Computed values

DFT (r2SCAN) run on Ti₃SiO (Cmcm, no. 63), (130) slab finished: F adsorption energy (r2SCAN) = -2.86 eV